r²SCAN+rVV10 run on free-standing La2O3 (0001) thin film of 6 cation layers (hexagonal, P-3m1), indexed on a 3.9 × 3.9 × 6.1 Å cell, 2×2 cell, bare, doped with 1 Si for La and 1 N for O per 53 Å² cell, dopants in the second cation layer (remark: this method missed its lab check) finished: segregation energy, E(Si at this site) − E(Si at slab center) = -0.221 eV per Si
LDA on r²SCAN+rVV10 geometries run on unsupported (001) nanosheet comprising 6 cationic layers of antipolar Pbca-ZrO2, 10.1 × 5.3 × 5.1 Å indexing cell, bare, 1 Zr replaced by Si per 53 Å² cell, dopants in the top cation layer (remark: the same calculation in r2SCAN+rVV10 missed its lab check) finished: segregation energy, E(Si at this site) − E(Si at slab center) = -2.470 eV per Si
PBEsol on r²SCAN+rVV10 geometries run on freestanding (111)-oriented HfO2 thin film 6 cation layers thick, cut from the ferroelectric orthorhombic Pca2_1 phase, polar axis along c, 1×2 supercell (90 Å²) with 2 OH⁻ adsorbed on the positive surface and 2 H⁺ on the negative, 1 Si substituting for Hf in the positive surface's outermost cation layer (remark: the same calculation in r2SCAN+rVV10 missed its lab check) finished: segregation energy, E(Si at this site) − E(Si at slab center) = -1.570 eV per Si